MoSi2 (I4/mmm, No. 139), (001) cleavage through a layer of substitutional Zr on Mo sites, C11b-type structure, Zr coverage 2.44 nm⁻² (1 per 4 in-plane primitive cells), neutral supercell, cut across a 1.33 Å interplanar gap, both faces Si-terminated
functional: RPBE on rescaled r²SCAN geometries
remark: not checked against measurements
change in rigid work of separation per Zr atom relative to the pure crystal: -0.69 eV
rigid-block cohesive strength estimated at the separation of maximum traction in r2SCAN: 30.5 GPa
peak traction change Δσ_max/σ_max,0 relative to the pure crystal (estimated at the r²SCAN peak opening): -5.2 %